formula  space group  system  functional  remark  indium-115 isotropic HFC constant [MHz]  b(¹¹⁵In) (A∥ = a + 2b) [MHz]
bixbyite In2O3  Ia-3  Sn on In's site next to interstitial O, charge 0, spin 1/2, on the In site with 6 O at a mean 2.19 Å, about C1 symmetry, nucleus: In with 6 O at 2.11 to 2.22 Å, 2.11 Å from the atom with the most spin  PBEsol on HSE06 geometries  this charge is never the stable one; the isotropic part lacks core polarization  -50.0  -1.04